DFT results

## Ga4AlInN6 (space group R3), +2% biaxial strain in the (11-20) plane
r²SCAN results
atomic volume: 12.2 Å3/atom

## Co3Ni7 (space group Amm2)
EAM (force field) results
K_0: 194 GPa